First-principles data

tetragonal KSb₄F₁₃(100) slab (I4̄), F termination above Sb, F, F, F, F and F by DFT (r2SCAN) => specific surface energy 0.24 J m⁻²
orthorhombic Ba₃LaTe₄(110) slab (Cmmm), half a plane of Ba termination above 2 Te by r2SCAN+rVV10 => directionally averaged tensile surface stress 0.1 N/m
orthorhombic TaW₂Mo(101) slab (Immm), half a plane of Mo termination above W by DFT (r2SCAN) => specific surface energy 3.76 J m⁻²
Sc2TeSe2 (Immm), Zr on Sc's site by r2SCAN+rVV10 with HSE06 band edges => number of unpaired spins in charge state +1 0.00, number of unpaired spins in charge state 0 1
2H-YCuO₂(213̄0) slab, CuO₂ termination above 2 Y by DFT (r2SCAN) => energy of filled surface states above the top of the valence band 0.34 eV, unoccupied surface-state depth (Ec − Ess) 0.34 eV, directionally averaged tensile surface stress -0.1 N/m
bromellite (BeO), oxygen divacancy (V_{O}–V_{O}) by hybrid DFT (HSE06) (remark: v_O–v_O(-4) may not be converged) => total magnetic moment in charge state -4 0 μ_B
rhombohedral KGdS₂(101̄1) slab (R3̄m), half a plane of K termination above S, from the bulk band edges by hybrid DFT (HSE06) => conduction band minimum below the vacuum level 1.88 eV
orthorhombic Li₂(N₂H₄)(BH₄)₂ (P2₁2₁2₁) by r2SCAN+rVV10 => E_exf per unit area 18.2 meV Å⁻², E_exfoliation 25 meV/atom, monolayer ionization energy 6.72 eV, monolayer electron affinity χ 0.56 eV, layer thickness d (between outermost atomic centres) 5.43 Å
monoclinic Mg₂C₃ (C2/m), Al replacing C, site 2a at 0 0 0, in the growth that favours it most by r2SCAN with HSE06 band edges => energy of formation for net charge -1 with the electron chemical potential at the VBM 4.88 eV
triclinic Ho₂Cu(SO₄)₂(TeO₃)₂(001) slab (P1̄), Ho termination above O by DFT (r2SCAN) (remark: 4f levels left out) => unoccupied surface-state depth (Ec − Ess) 0.29 eV, directionally averaged tensile surface stress 0.8 N/m
Mg4Nb2O9 (P-3c1), W on Nb's site by r2SCAN with HSE06 band edges => number of unpaired spins in charge state +1 0.00, number of unpaired spins in charge state 0 1, number of unpaired spins in charge state -1 0.00
Hg₀.₉₃₃Ge₀.₀₆₇Te (F4̄3m), random alloy by r2SCAN+rVV10 => formation energy from the elements -0.13 eV/atom
TiC₀.₂₃₃N₀.₇₆₇ (Fm3̄m), random alloy by DFT (r2SCAN) => average volume per atom 9.6 A^3/atom
cubic Tm₃PbC (Pm3̄m), neutral vacancy on the Tm sublattice, Tm-rich by DFT (r2SCAN) => formation enthalpy 1.60 eV
orthorhombic VAu₅(001) slab (Cmmm), VAu₂ termination above 3 Au and, on the other side, 3 Au termination above VAu₂ by DFT (r2SCAN) => mean surface excess energy per unit area 1.21 J m⁻², isotropic part of the mean tensile surface stress 2.2 N/m
sapphire (Al₂O₃), O–O complex (Oᵢ–Oᵢ) by DFT (r2SCAN) (remark: O_i–O_i(-4) may not be converged) => metastable (-4/-3) defect level above the top of the valence band 3.42 eV